Re on Sn's site in rutile SnO2 (space group P42/mnm) (in its lowest form at each charge) was studied in hybrid DFT (HSE06) (remark: not checked against measurements), where its (+/0) charge transition level above the VBM equals 2.50 eV, its ∂(ε(+1/0) − E$_{VBM}$)/∂P equals 14 meV/GPa and its pressure coefficient of the (+1/0) transition level relative to the conduction band, as depth below the CBM equals 41 meV/GPa.